tetragonal Cl5Cs2OTa (space group I4mm), neutral vacant Cs site, 36-atom host supercell / WC / total spin moment per cell: 0.997 μ_B / maximum local spin moment: 0.215 μ_B
rhombohedral AuPd2Sn4 (space group R-3m), (10-11) face, 11.2 Å thick layer / r2SCAN+SOC / vacuum work function: 4.42 eV
Ru3Co4Ge2Si2 (space group P3m1), Pt substituting for Ru (7-fold site), 1 in 9 / DFT (PBEsol) (remark: doubtful) / total spin moment per cell: 3.901 μ_B
rhombohedral Ag2Pt3 (space group R-3m), (10-11) face, 9.6 Å thick layer / rev-vdW-DF2 / vacuum work function: 5.30 eV
Sr2LaYO8 (space group Cm) / HSE06 hybrid DFT / atomic volume: 16.0 Å³ per atom
tetragonal N7Ti2Zr5 (space group I4/mmm) / DFT-LDA (remark: doubtful: it includes the strain energy of another functional's geometry) / formation enthalpy: -2.12 eV atom⁻¹
tetragonal AuCuIr6Y8 (space group I4/mmm) / DFT-LDA / calculated band gap: 0.00 eV
tetragonal Mo2Ta3W (space group P4/mmm), (110) face, 9.0 Å thick layer / vdW-DF / vacuum work function: 4.21 eV
tetragonal GaGeMn (space group P4/nmm), Pb dopant on a Ga site, 1 out of 8 / HSE06 hybrid DFT / substitution energy: 0.98 eV
monoclinic As5S3SbSe6 (space group Cm) / HSE06+D3(BJ) / calculated band gap: 0.85 eV
eta-N2Ti3, (11-20) face, 6.0 Å thick layer / HSE06 hybrid DFT (remark: doubtful: it includes the strain energy of another functional's geometry) / surface energy γ: 2.91 J/m2
tetragonal Bi2SnY4 (space group I-42d) / HSE06 hybrid DFT / density of states within about 0.4 eV of the Fermi energy: 0.806 states/eV per atom
orthorhombic FePtRuV (space group Pmmm), Au dopant on a Pt site, 1 out of 8 / r2SCAN+rVV10 (remark: doubtful) / density of states within about 0.4 eV of the Fermi energy: 0.699 states/eV per atom / electron spin polarization in an energy window around E_F: -47.07 % / total spin moment per cell: 19.35 μ_B / maximum local spin moment: 3.137 μ_B
FeCoNi3 (space group I4mm) / TM / calculated band gap: 0.00 eV
tetragonal cadmium germanium nitride (space group I-42d), (110) face, 8.6 Å thick layer / DFT (PBEsol) / ionisation energy: 5.63 eV
hexagonal C2SbSc3 (space group P63/mmc) / DFT (PBEsol) / density of states within about 0.4 eV of the Fermi energy: 0.532 states/eV per atom
tetragonal C4NbTa2Ti (space group P4mm), (110) face, 8.8 Å thick layer / HSE06 hybrid DFT / calculated band gap: 0.00 eV
orthorhombic CoMo3Ni2Si3 (space group Imm2), (010) face, 6.1 Å thick layer / DFT (PBEsol) / density of states within about 0.2 eV of the Fermi energy: 0.753 states/eV per atom
trigonal barium nitride hydride (space group P-3m1), C dopant on a N site, 1 out of 9 / r2SCAN meta-GGA / unit-cell parameter a: 3.927 Å / unit-cell edge length c: 6.943 Å / average distance from the impurity site to the 6 nearest atoms: 2.812 Å / relative change in volume per atom: 0.835 %
Au2CuSn (space group R3m), Zn substituting for Au (11-fold site), 3.85% Zn / HSE06 hybrid DFT (remark: doubtful) / density of states within about 0.4 eV of the Fermi energy: 0.240 states/eV per atom
rhombohedral LaGaO3 (space group R-3c), Cd substituting for La, 1 in 8 / r2SCAN meta-GGA / maximum local spin moment: 0.070 μ_B
Sb3AsTe3 (space group C2/m), neutral As vacancy, 42-atom cell, from the pure elements / MACE-MPA-0 (machine-learned potential) (remark: doubtful: it includes the strain energy of another functional's geometry) / ΔE_f: 0.88 eV
monoclinic IrSi2Y2 (space group C2/m), Zn dopant on a Si site (next to 1 Ir, 1 Si and 7 Y), 1 out of 12 / r2SCAN meta-GGA (remark: doubtful: the average over energy may be far from the value at the Fermi level itself, and can even change the other way) / density of states within about 0.4 eV of the Fermi energy: 0.538 states/eV per atom
CuNiS4, P dopant on a S site (site 2 of 2) in a sheet, 1 out of 24 / DFT (PBEsol) / density of states within about 0.4 eV of the Fermi energy: 0.368 states/eV per atom